According to PBE0-D3(BJ), the gas-phase reaction Sc(iPr)3 → ScH(iPr)2 + propene (remark: not checked against measurements; the saddle lies below the separated products) has a H_TS − H_reactants at 298 K, single step of 68.8 kJ/mol and a one-step entropy change on activation at 298 K and 1 bar of -12 J/(mol K). At the ωB97M-V//ωB97X-D3(BJ) level, the gas-phase dissociative electron attachment e⁻ + ZnCl(OMe) → ZnCl + OCH3⁻ (remark: not checked against measurements) shows a 0 K thermochemical limit for the reaction of 1.96 eV. At the r2SCAN-D4/SMD//B3LYP-D4 level, rupture of the silicon–oxygen bond of the low-k organosilicate model compound Si(CH₃)(OH)₂-OSiH₃ by the OH⁻ anion in an aqueous medium (3 additional explicit H₂O, etchant at 1 mol L⁻¹, associative reaction path) (remark: this method missed its lab check) shows a ΔG_RC relative to isolated reactants (T = 25 °C) of -17.3 kJ/mol, a relative Gibbs energy of TS1 (Si-O formation, 25 °C, separated reactants taken as zero) of 45.8 kJ/mol, a ΔG_IM relative to the sum of the isolated reactants (adduct intermediate, T = 25 °C) of 27.2 kJ/mol, a G(TS2) − G(separated reactants) for the Si–O bond-breaking step at 25 °C of 37.3 kJ/mol and a Gibbs free energy of the product complex relative to the separated reactants at 25 °C of -22.2 kJ/mol. According to r2SCAN+rVV10, the reaction O-H* + ZnCl2 → O-ZnCl* + HCl (first ligand exchange) on hydroxyl-covered β-Ga₂O₃(010) surface bearing 5.8 terminal and 5.8 bridging OH groups nm⁻² (lateral cell area of 1.37 nm²) (remark: the saddle covers only a later part of the step) has a transition-state interatomic distance of the H–Cl bond made in the reaction of 1.47 Å, a transition-state interatomic distance of the Zn–O bond made in the reaction of 2.01 Å, a transition-state interatomic distance of the O–H bond broken in the reaction of 1.41 Å, a transition-state interatomic distance of the Zn–Cl bond broken in the reaction of 2.85 Å and a lower bound on ν‡ (imaginary mode, absolute value) of 680 cm⁻¹. At the harmonic transition-state theory on RPBE//rev-vdW-DF2 level, the surface reaction TiBr₄* + AlH₂* → AlH₂Br* + TiBr₃* on the Al-terminated γ-TiAl(110) surface (remark: a bond is so stretched that an adsorbate may be little more than its pieces; may include the slab's own magnetism) shows a log10 of the reverse reaction rate per site in s⁻¹ at unit coverages and 300 °C of 7.4. At the ωB97X-D3(BJ) level, the TS of the oxidative addition PtCl₂(CO)₂(g) + SiH₂Cl₂(g) → Pt(SiH₂Cl)Cl₃(CO)₂(g) (singlet-state reaction) shows a Si-Cl distance (breaking bond) of 2.24 Å, a Si-Cl Mayer bond order (breaking bond) of 0.85, a Pt-Si distance (forming bond) of 2.65 Å, a Mayer bond order of the developing platinum–silicon bond of 0.37, a Pt-Cl distance (forming bond) of 2.48 Å and a Mayer bond order of the developing platinum–chlorine bond of 0.35. At the DFT-PBEsol level, SrSnO₃ (perovskite) (film orientation: (001), biaxial strain: -1%, space group: P21/m, axes: pseudocubic with a ≤ b, single domain, fixed strain, 0 K) (remark: not checked against measurements) shows a secant permittivity along the film normal between ±1 MV/cm of 17.3, an out-of-plane ΔP at 1 MV/cm of 1.44 μC/cm2 and an out-of-plane W_st at 1 MV/cm of 0.72 J/cm³. At the r2SCAN + T-matrix and Boltzmann transport level, F_Si in Si (off-centre F configuration, q = +1, n_def = 1 × 10^20 cm^-3, phonon–electron scattering omitted) (remark: this method missed its lab check on dopants that give free carriers; rough, as an atom is too loosely held to be harmonic) shows a mean phonon-defect scattering rate τ⁻¹ at a frequency of 1 THz of 4.1 ns⁻¹, a mean phonon-defect scattering rate τ⁻¹ at a frequency of 1.5 THz of 700 ns⁻¹, a mean phonon-defect scattering rate τ⁻¹ at a frequency of 2 THz of 43 ns⁻¹, a mean phonon-defect scattering rate τ⁻¹ at a frequency of 3 THz of 180 ns⁻¹, a mean phonon-defect scattering rate τ⁻¹ at a frequency of 4 THz of 150 ns⁻¹ and a mean phonon-defect scattering rate τ⁻¹ at a frequency of 6 THz of 190 ns⁻¹. According to a mean-field microkinetic model on rev-vdW-DF2 (worse than guessing on published processes), thermal AB-cycle ALD of WSi₂ (A = W(C₆H₆)₂, B = Si₂H₆) on Si-terminated tetragonal WSi₂(112) (doses: 10 Pa for 2 s then 100 Pa for 10 s, with 5 s purges) (remark: this model missed its lab check; the model has no sink for the precursor's carbon, so any that stays limits growth; saturation is unsure, as dense layers rebuild the surface; no growth of WSi2, with solid C favoured; that may be false, as this functional puts deposition too far uphill) has a net GPC (Si, 400 °C) of 0.00 atoms/nm² and a net GPC (W, 400 °C) of 0.00 atoms/nm². At the DD-RSH-CAM level, As_Ca in fluorite CaF₂ (remark: the host's gap may be too wide) shows a charge-state transition level (3-/4-) referenced to the VBM of 10.74 eV and a charge-state transition level (3-/4-) under the CBM of 2.60 eV. According to PBEsol on r2SCAN geometries, a lattice Si atom given an initial recoil energy in SiO₂ (α-quartz type, PKA coordinated by 4 O, 180-atom supercell, 0 K, recoil direction [-0.76 1 -0.24 0.7], 9° from the direction to a bonded neighbor, impact parameter 0.2 Å with the O atom 1.6 Å ahead, PKA energy 29.7 eV, single trajectory) (remark: not checked against measurements) has a maximum potential energy along the trajectory relative to the perfect crystal of 20.00 eV. At the DFT-r2SCAN level, an O atom (bonded to 2 Ga and 1 Zn; 3.33 Å from the defect) at an O vacancy holding one H (charge +1; as H on metal; the missing O was bonded to 1 Ga and 3 Zn; nearest metals Zn at 1.7 Å, Zn at 1.8 Å, Zn at 2.6 Å, Ga at 3.2 Å and Ga at 3.2 Å) in a-GaZnO (Ga:Zn = 1:1) (remark: such values missed their lab check; a learned potential made the glass; includes a lasting rearrangement of the glass) shows a NQCC C_Q for ¹⁷O of 6.61 MHz and an EFG tensor asymmetry of 0.26.